DFT results

ordered ZnS0.5Se0.5 [R3m, rhombohedral] by GGA-PBEsol -> lowest zone-center optical phonon frequency (negative if imaginary) 60.86 cm^-1, mean high-frequency relative permittivity 6.726, mean long-wavelength refractive index 2.593
NiCo2Hf3Si3 [P3m1, trigonal] by MACE-MPA-0 (machine-learned potential) -> lowest zone-center optical phonon frequency (negative if imaginary) 62.95 cm^-1
CuMoTi6 [Pmmm, orthorhombic] by GGA-PBEsol -> lowest zone-center optical phonon frequency (negative if imaginary) 115.2 cm^-1
ZnPt4Fe [P4/mmm, tetragonal] by GGA-PBEsol -> lowest zone-center optical phonon frequency (negative if imaginary) 59.27 cm^-1
Ti2CdSrN4 [P4mm, tetragonal] by MACE-MPA-0+D3(BJ) (machine-learned potential) -> lowest zone-center optical phonon frequency (negative if imaginary) -108.0 cm^-1
HfBaAs2O8 [P-3m1, trigonal] by MACE-MPA-0+D3(BJ) (machine-learned potential) -> lowest zone-center optical phonon frequency (negative if imaginary) -68.84 cm^-1
CuAg2SbTe4 [I-42m, tetragonal] by MACE-MPA-0 (machine-learned potential) -> lowest zone-center optical phonon frequency (negative if imaginary) 36.02 cm^-1
GaRuMn2N [P4/mmm, tetragonal] by PET-OMat-S (machine-learned potential) -> lowest zone-center optical phonon frequency (negative if imaginary) 112.8 cm^-1